[r²SCAN+U+rVV10] TlMnCrI6 in P312: E_hull = 55 meV/atom, theoretical density = 5.22 g/cm^3, formation energy with SOC = -0.614 eV atom⁻¹
[HSE06] SrMgH4 in Cmc21: computed E_gap = 3.70 eV
[r²SCAN+rVV10] NaTlBeF4 in P21/m: mean Na Bader volume = 7.8 Å3, mean Tl Bader volume = 27.7 Å3, mean Be Bader volume = 1.3 Å3, mean F Bader volume = 14.7 Å3
[r2SCAN] LaAgZn in Imm2: mean La Bader volume = 23.9 Å3, mean Ag Bader volume = 25.1 Å3, mean Zn Bader volume = 20.8 Å3